First-principles data

polar orthorhombic HfO2 (space group 29) with cation-site Al at 6.25% and compensating O vacancies on 1.56% of the O sublattice, (111) film, in-plane biaxial strain -2%, a single quasi-random Hf30Al2O63 configuration
functional: r2SCAN+rVV10
remark: not checked against measurements; the polar phase is strongly distorted
mean static permittivity (at fixed strain): 25.2
static permittivity normal to the film (at fixed strain): 23.7
mean optical permittivity: 4.61
static permittivity along the long axis a (at fixed strain): 18.3
static permittivity along b (at fixed strain): 27.6
static permittivity along the polar axis c (at fixed strain): 29.9

t-ZrO2:Gd (P42/nmc) with 6.25% Gd on the cation sublattice and 1.56% charge-compensating V_O on the O sublattice, epitaxially strained to the (111) plane of the polar phase at 0% biaxial strain, in its own lowest-energy orientation, single Zr30Gd2O63 SQS
functional: r2SCAN meta-GGA
remark: the same calculation in r2SCAN+rVV10 missed its lab check
mean static permittivity (at fixed strain): 46.0
static permittivity normal to the film (at fixed strain, with its fourfold axis at about 55° to the film's normal): 43.2
lowest principal static permittivity (at fixed strain): 20.7
middle principal static permittivity (at fixed strain): 56.1
highest principal static permittivity (at fixed strain): 61.2

lanthanum and silicon co-doped monoclinic Hf0.5Zr0.5O2 (P21/c) on 6.25% and 3.12% of cation sites respectively, with 1.56% of O sites vacant for charge compensation, fully relaxed Zr15Hf14La2SiO63 supercell, one special quasi-random structure
functional: DFT-LDA
mean static permittivity (at fixed strain): 20.6
lowest principal static permittivity (at fixed strain): 16.5
middle principal static permittivity (at fixed strain): 20.6
highest principal static permittivity (at fixed strain): 24.8

polar orthorhombic (Pca21) ZrO2 with Lu on 3.12% of the cation sites and Ta on 3.12% of the cation sites, fully relaxed Zr30LuTaO64 supercell, one special quasi-random structure
functional: r2SCAN meta-GGA
mean static permittivity (at fixed strain): 25.9
static permittivity along the long axis a (at fixed strain): 22.0
static permittivity along b (at fixed strain): 28.2
static permittivity along the polar axis c (at fixed strain): 27.6

polar orthorhombic (Pca21) HfO2 with Ba on 3.12% of the cation sites and Nb on 6.25% of the cation sites, fully relaxed Hf29Nb2BaO64 supercell, one special quasi-random structure
functional: GGA-PBEsol
mean static permittivity (at fixed strain): 24.6
static permittivity along the long axis a (at fixed strain): 22.0
static permittivity along b (at fixed strain): 27.7
static permittivity along the polar axis c (at fixed strain): 24.1

HfO2:Al,Ta (6.25 and 6.25 cat%, respectively) in the monoclinic P21/c phase, epitaxially strained to the (001) plane of the polar phase at 0% biaxial strain, in its own lowest-energy orientation, single Hf28Al2Ta2O64 SQS
functional: DFT-LDA
remark: not checked against measurements
mean static permittivity (at fixed strain): 18.3
static permittivity normal to the film (at fixed strain, with its long axis along the film's normal and its twofold axis in the film's plane): 15.1
mean optical permittivity: 5.02
lowest principal static permittivity (at fixed strain): 14.9
middle principal static permittivity (at fixed strain): 19.8
highest principal static permittivity (at fixed strain): 20.1

titanium-doped HfO2, monoclinic P21/c polymorph, 6.25% cation-site doping, epitaxially strained to the (111) plane of the polar phase at -2% biaxial strain, in its own lowest-energy orientation, single Hf30Ti2O64 SQS
functional: r2SCAN+rVV10
remark: not checked against measurements; the monoclinic phase is strongly distorted
mean static permittivity (at fixed strain): 21.3
static permittivity normal to the film (at fixed strain, with its long axis at about 55° to the film's normal, its twofold axis at about 55° to the film's normal and the normal within its acute angle): 19.9
mean optical permittivity: 4.67
lowest principal static permittivity (at fixed strain): 15.1
middle principal static permittivity (at fixed strain): 20.8
highest principal static permittivity (at fixed strain): 28.0

tetragonal (P42/nmc) ZrO2:Gd,F with Gd at a cation-site fraction of 6.25% and F at an anion-site fraction of 3.12%, fully relaxed Zr30Gd2O62F2 supercell, one special quasi-random structure
functional: r2SCAN meta-GGA
remark: the same calculation in r2SCAN+rVV10 missed its lab check
mean static permittivity (at fixed strain): 52.9
lowest principal static permittivity (at fixed strain): 19.2
middle principal static permittivity (at fixed strain): 66.6
highest principal static permittivity (at fixed strain): 72.8